Calculated properties

Within transition-state theory on ωB97M-V//r2SCAN+rVV10, the reaction Mo(CO)6 → Mo(CO)5* + CO at a full inhibitor layer of 1-octanethiol (bound by OctSH + OH* → C8H17S* + H2O; 4.5 per nm²), less one molecule per cell, on amorphous Al2O3 surface with an OH density of 7.2 nm⁻² (1.11 nm² slab cell, gas phase at 10 Pa) (remark: not checked against measurements; from a constrained structure, not a true saddle; one patch of a glass that a learned potential made; the slab has a lower form; with estimated vibrations) is found to have a log k (base 10, k in s⁻¹) for the surface reaction from the adsorbed state at 250 °C of -31.2.

Within LAK on r2SCAN geometries, an O atom (bonded to 3 In; 3.28 Å from the defect) at interstitial H (charge -1; as a hydroxyl; nearest metals Zn at 2.4 Å, Zn at 2.4 Å, Zn at 2.5 Å, Zn at 2.5 Å and Ga at 2.6 Å) in a-InGaZnO4 (low density, 4.75 g/cc) (remark: such values missed their lab check; a learned potential made the glass; it may ionize in a larger cell; metals trap two of the electrons, and in HSE06 such forms are almost never as stable as charge +1) is found to have a ¹⁷O NMR quadrupolar coupling parameter C_Q of 3.60 MHz.

Within HSE06, Os on Si's site in α-quartz SiO2 (P3221) (charge +1, spin 1/2, about C2 symmetry, nucleus: Si with 4 O at 1.60 to 1.62 Å, 5.56 Å from the atom with the most spin, mean of 2 alike) (remark: the isotropic part lacks core polarization) is found to have an A_iso(²⁹Si) of -0.30 MHz and a ²⁹Si anisotropic HFCC A_aniso (A∥ = A_iso + 2A_aniso) of -0.12 MHz.

Within r2SCAN+rVV10, the reaction F(g) → F(surface) on TiN(111), with a full layer of O in the places of the next N, after adsorbing 12.9 F per nm² (simulation cell with a 0.93 nm² cross-section parallel to the surface) (remark: not checked against measurements; a rebuilt layer, which a real surface needn't reach) is found to have a mean ΔE_rxn from zero up to this coverage of -4.55 eV.

Within RPBE//rev-vdW-DF2, an adlayer of MeCp on Hf/N-terminated HfN(100) (1.03 nm² of surface per periodic cell) (remark: not checked against measurements; a forced packing, past saturation; the program warned about an electronic state) is found to have a mean reaction energy per adsorbate for forming the adlayer from CH4(g) and H2(g), at 4.9 nm⁻² of 7.90 eV.

MnP-type PdSi (Pnma) was studied in r2SCAN + spin-orbit coupling (remark: not checked against measurements), where its Fermi surface area (both spin channels included) equals 22.0 Å⁻², its ⟨v_F⟩ equals 8.35 ×10⁵ m/s and its N(E_F) equals 0.251 states/(eV atom).

A B atom (bonded to 3 Cl, and to 3 Ru of the surface) of intact adsorbed BCl3 on clean Ru(0001) (adsorbed at a surface density of 0.99 × 10¹⁴ per cm²) was studied in r2SCAN+rVV10 (remark: at best metastable, as a reacted form is lower), where its d_B-Cl equals 1.91 Å, its shortest B–Ru bond length to the surface equals 2.34 Å, its B-Ru bond length to surface (max) equals 2.35 Å and its height above the topmost non-hydrogen atom of the adsorbate-free surface equals 1.8 Å.

Within optB88-vdW//rev-vdW-DF2, F–H bond scission of HF* to F* + H* over the Si termination of tetragonal MoSi2(112) (remark: not checked against measurements) is found to have a ΔE_rxn (species adsorbed separately) of -2.05 eV.

Within scalar-relativistic MP2, a pair of neutral Sb and Re atoms in vacuum (lowest-lying state found, measured from the free-atom dissociation limit) (remark: not checked against measurements; lacks spin-orbit coupling, which matters here; less sure, as one determinant describes the pair poorly) is found to have an E_int at R = 2.4 Å of -0.957 eV.

A W(Si) center in diamond cubic Si (Fd-3m) (chemical potentials referenced to the elemental phases) was studied in r2SCAN with HSE06 band edges (remark: not checked against measurements), where its formation energy ΔE_f with the Fermi level at the center of the bandgap equals 3.60 eV and its defect charge state q (E_F at midgap) equals 0.00 e.

the gas-phase dissociation TeMe2 → TeMe + CH3 was studied in r2SCAN-D4//ωB97X-D3(BJ) (remark: not checked against measurements), where its bond dissociation energy (BDE) at 0 K equals 2.02 eV.

the gas-phase reaction HN(CH3)2 + Si(OCH3)(OSiH3)3 → CH3OH + Si(OSiH3)3(N(CH3)2) (second reactant: a molecular model of a methoxy group; surface modeled: silica) was studied in r2SCAN-D4//ωB97X-D3(BJ) (remark: not checked against measurements), where its relative enthalpy ΔH of the singlet TS in step 2 of 2 at 298 K (separated reactants as zero) equals 56.7 kJ mol⁻¹.

Within r2SCAN, interstitial O2 in a-InGaZnO with In:Ga:Zn = 10:1:1 (at a site beside a void where it rests at charge 0 as a triplet O2 molecule, with O bonded to In at 2.61 Å, and O bonded to Zn at 2.40 Å, Fermi level at the conduction band minimum, against O2 gas) (remark: a learned potential made the glass; not checked against measurements, and a related check on crystals missed; without dispersion; one site in one model; in a larger cell the conduction band may take its electrons) is found to have a defect formation energy E^f[X^q] for q = -2 of 0.61 eV.

Within DD-r2SCAN, a Va(In) center in zinc blende InP (minimum-energy configuration at every charge state) is found to have a diagonal component of the isotropic elastic dipole tensor, P_11 = P_22 = P_33 (charge state -3, E_F at VBM, positive for lattice expansion) of -8.5 eV.

the gas-phase ion-pair formation e⁻ + AuBr2 → AuBr⁺ + Br⁻ + e⁻ was studied in ωB97M-V//ωB97X-D3(BJ) (remark: not checked against measurements), where its thermodynamic threshold (T = 0 K) equals 8.37 eV.

A C(Si) center in beta-Si3N4 (P63/m) (charge -3, spin 1/2, about C1 symmetry, nucleus: N with 1 C at 1.45 Å and 2 Si at 1.74 Å, 1.45 Å from the atom with the most spin) was studied in DD-PBE0 on HSE06 geometries (remark: this charge is never the stable one), where its isotropic part of the nitrogen-14 hyperfine tensor equals -2.69 MHz, its nitrogen-14 anisotropic hyperfine parameter (A∥ − a)/2 equals 3.79 MHz, its ¹⁴N nuclear quadrupole coupling constant equals -3.08 MHz and its ∫(ρ↑ − ρ↓) dV over the atom's Voronoi cell equals 0.075 electrons.

Within LDA, the antipolar Pbca phase of HfO2 with Mg substituted on 3.12% of the cation sites and 1.56% of the O sites vacant for charge compensation (epitaxial constraint: polar phase (001), biaxial strain +1%, orientation of lowest energy for this phase, 1 SQS, Hf31MgO63) (remark: not checked against measurements) is found to have a pseudocubic short-axis length of 4.917 Å, an intermediate pseudo-cubic cell parameter of 5.025 Å and a longest pseudocubic axis of 5.226 Å.

Within r2SCAN + spin-orbit coupling + Boltzmann transport, ScPd (Pm-3m) (remark: the same calculation in r2SCAN missed its lab check) is found to have a resistivity due to electron-phonon scattering at 295 K of 10.6 μΩ·cm, a resistivity due to electron-phonon scattering at 373 K of 13.5 μΩ·cm and a resistivity due to electron-phonon scattering at 673 K of 24.3 μΩ·cm.

An In atom (bonded to 6 O; 3.75 Å from the defect) at an O vacancy (charge +2; the missing O was bonded to 1 In and 3 Zn; nearest metals Zn at 1.9 Å, Zn at 2.1 Å, In at 2.2 Å, Zn at 2.5 Å and Zn at 3.6 Å) in amorphous InGaZnO_x (In/Ga/Zn molar ratio 1/1/4) was studied in HSE06 on r2SCAN geometries (remark: such values missed their lab check, which had only other elements; a learned potential made the glass), where its C_Q (e²qQ/h) of ¹¹⁵In equals -120 MHz.

wurtzite AlN doped with 16.7% Sc on the cation sites (unstressed, one Al40Sc8N48 SQS, uniform polarity inversion across the flat-layer hexagonal state) was studied in r2SCAN (remark: not checked against measurements), where its polarization reversal barrier equals 158.7 meV per formula unit and its total energy change on polarization reversal with the dopant configuration frozen equals 1.1 meV per formula unit.

Within r2SCAN molecular dynamics, one impact of a neutral 8 eV He atom on clean W(100) (incident along the normal, on a line that passes 0.42 Å from W at the top and 1.76 Å from W 1.5 Å below the top, slab at 0 K) (remark: not checked against measurements; one trajectory, not a mean) is found to have a kinetic energy E_k of He after scattering from the surface of 7.50 eV, a He energy retention on reflection of 93.8 %, a polar exit angle θ_f of scattered He, measured from the normal of 34 degrees and an angle through which the reflected He projectile is deflected from its original direction of 146 degrees.

An O atom (bonded to 1 In and 3 Zn; 3.41 Å from the defect) at interstitial H (charge -1; as H on metal; nearest metals Zn at 1.8 Å, In at 1.9 Å, Zn at 2.0 Å, Zn at 3.0 Å and In at 3.1 Å) in indium zinc oxide (amorphous, 1 In per 1 Zn) was studied in r2SCAN (remark: such values missed their lab check; a learned potential made the glass; it may ionize in a larger cell; usually not the lowest form at this charge), where its ¹⁷O NMR quadrupolar coupling parameter C_Q equals -1.92 MHz and its electric field gradient asymmetry parameter equals 0.54.

Within PBE0-D3(BJ)//ωB97X-D3(BJ), the gas-phase dissociative ionization e⁻ + PhEt → CH2Ph + CH3⁺ + 2 e⁻ (parent molecule: ethylbenzene) is found to have a thermodynamic threshold (T = 0 K) of 13.19 eV.

The reaction OH* + aniline → NHPh* + H2O (surface group's replacement) on hydroxylated (111) surface of bixbyite-type In2O3, bearing 3.4 bridging OH groups per square nanometre (cell cross-section 1.78 nm² parallel to the surface) was studied in r2SCAN+rVV10 (remark: the product isn't quite the equation's), where its d(In-N) of the new bond, product equals 2.16 Å.

the third transition state in the aqueous cleavage of the Si-O bond of Si(OPO(OH)2)(OSiH3)2-OSiH3 (a cluster model of SiO2) by water (3 further explicit waters, in pure water, associative path; at this point: H transfer) was studied in ωB97M-V/SMD//B3LYP-D4, where its WBI(Si–O_leaving) equals 0.45, its central Si atomic charge (IAO) equals 1.87 e and its charge of the departing O atom in the intrinsic atomic orbital basis equals -0.90 e.

The reaction Hf(NO3)4 → HfN4O12* (with its ring open) at a full inhibitor layer of acetic acid (bound by AcOH → C2H3O2* + ½ H2; 6.7 per nm²) on bare Cu(111) (1.48 nm² cell, gas at 10 Pa) was studied in transition-state theory on r2SCAN+rVV10 (remark: not checked against measurements; an unconfirmed saddle; the inhibitors move aside, over an unknown barrier; the product can fall back, so it assumes a further step that takes 1 s; with estimated vibrations), where its common logarithm of the net per-site reaction rate in s⁻¹ at 150 °C, competition from other reactions ignored equals -2.1, its common logarithm of the net per-site reaction rate in s⁻¹ at 250 °C, competition from other reactions ignored equals -2.5 and its common logarithm of the net per-site reaction rate in s⁻¹ at 350 °C, competition from other reactions ignored equals -4.2.

An F atom (in C5HF6O2; bonded to C, and to Hf of the surface) of reacted hexafluoroacetylacetone (enol) (split into C5HF6O2 (on Hf) and H (on O)) on clean m-HfO2(-111) (adsorbed at a surface density of 0.76 × 10¹⁴ per cm²) was studied in HSE06 ΔSCF on r2SCAN+rVV10 geometries (remark: its lab check passed, but had no case like this; other products may be lower), where its F 1s XPS peak position on a binding-energy scale zeroed at the adsorbate-free surface's vacuum level and calibrated with one measured line equals 693.77 eV.

A surface Co atom (bonded to H and 9 Co; level with the adsorbate-free surface's top heavy atom; one of 3 alike) beside the adsorbed product of the step aniline → NHPh* + H* (aniline dissociates at a bond to H) on clean Co(0001) (adsorbed at a surface density of 1.19 × 10¹⁴ per cm²) was studied in PBEsol ΔSCF on r2SCAN+rVV10 geometries (remark: its lab check passed, but had no case like this; the product may have lower forms; about the mean of a spin-split line), where its Co 2p3/2 chemical shift referenced to the substrate's own Co 2p3/2 line equals -0.14 eV.

Within HSE06, O_i in a-In-Ga-Zn-O (In:Ga:Zn = 1:1:2) (at a site where it rests at charge 0 as a peroxide ion, with O bonded to Ga at 2.14 Å, Zn at 2.16 Å, In at 2.22 Å, and O bonded to Ga at 1.91 Å, Zn at 2.10 Å, Zn at 2.11 Å) (remark: a learned potential made the glass; not checked against measurements, and a related check on crystals missed; the RPA puts such levels lower in energy; one site in one model) is found to have a (0/2-) thermodynamic transition level below the conduction band edge of 0.87 eV.

Within HSE06 on r2SCAN geometries (VASP), Ge on C's site at the quadruple Shockley stacking fault (4,4) on (0001) in SiC (P63mc) (4H polytype, Zhdanov numbers counted towards the Si face, charge 0) (remark: not checked against measurements) is found to have a segregation energy at the site closest to the fault plane (relative to the bulk cubic site, negative if bound) of 0.001 eV.

Within PBEsol + transition-state theory with r2SCAN vibrations, Al3Ti (I4/mmm) (tI8 (D0_22) structure, exact stoichiometry) (remark: the same calculation in r2SCAN missed its lab check on diffusion in compounds; a lower path may exist) is found to have an E_a(Ti, ∥ c, 300 °C) for net transport, non-tracer of 5.11 eV, a log10 of the mass-transport (non-tracer) diffusion coefficient of Ti along the c axis in cm²/s at 100 °C of -67.5, a log10 of the mass-transport (non-tracer) diffusion coefficient of Ti along the c axis in cm²/s at 300 °C of -43.5 and a log10 of the mass-transport (non-tracer) diffusion coefficient of Ti along the c axis in cm²/s at 400 °C of -36.8.

Within ωB97M-V//ωB97X-D3(BJ), gas-phase fragmentation of the SiCl(SH)⁻ anion to Cl⁻ and neutral Si(SH) (remark: not checked against measurements) is found to have a dissociation energy at 0 K of 1.71 eV.